Ca2Ga2Se2S3 (space group P-3m1)
functional: G₀W₀@r2SCAN (with r2SCAN's spin-orbit coupling added)
calculated min. direct gap (G0W0, incl. SOC): 2.37 eV
calculated difference between the direct and fundamental band gaps (G0W0+SOC): 0.00 eV

Zn2SnO4(010) (Imma) [spinel (110)] on a MgO(100) (Fm-3m) substrate
functional: r2SCAN+rVV10 with HSE06 band edges
valence band lineup (Zn2SnO4 measured from MgO): 0.686 eV
conduction band lineup (Zn2SnO4 measured from MgO): -3.19 eV

TiS2(0001) (P-3m1) with a LuTaO4(010) (P2/c) overlayer
functional: r2SCAN+rVV10
interface separation energy: 0.256 J/m^2
minimum distance across the interface d_min: 2.94 Å
interface dipole (ID): -0.0660 eV

BaS(100) (Fm-3m) on a GeO2(100) (P4_2/mnm) substrate
functional: r2SCAN+rVV10 with HSE06 band edges
valence band lineup (BaS measured from GeO2): 3.64 eV
conduction band lineup (BaS measured from GeO2): 2.96 eV

Fm-3m Ag(111) on P63/mmc MoS2(0001), fit 2
functional: r2SCAN+rVV10
minimum distance across the interface d_min: 2.69 Å
interface dipole (ID): -0.0496 eV

I4/mcm Hf2Ge(101) on P63/mmc GaSe(0001)
functional: r2SCAN+rVV10 with HSE06 band edges
remark: this method failed a lab check: a barrier's change between two metals on one substrate
n-type SBH: 0.412 eV
p-type SBH: 1.38 eV

TlInS2(10-12) (P6_3/mmc) with a Pt(110) (Fm-3m) overlayer, coincidence cell 2
functional: r2SCAN+rVV10
remark: this method failed a lab check: work of separation
interface separation energy: 2.16 J/m^2

PrAlO3(10-14) (R-3c) with a Nb3Te4(10-10) (P6_3/m) overlayer
functional: r2SCAN+rVV10
minimum distance across the interface d_min: 1.99 Å
interface dipole (ID): 0.296 eV

Bi(0001) on LaOBr(001) (matlockite structure)
functional: r2SCAN+rVV10 with HSE06 band edges
n-type SBH: 1.79 eV

monolayer HfNBr stacked on monolayer In2Se3-oct
functional: r2SCAN+rVV10 with HSE06 band edges
conduction band lineup (HfNBr measured from In2Se3-oct): 1.34 eV

wolframite-type ZnWO4
functional: HSE06
calculated bandgap: 4.4 eV

monolayer InSe stacked on monolayer SnSe
functional: r2SCAN+rVV10 with HSE06 band edges
conduction band lineup (InSe measured from SnSe): -0.843 eV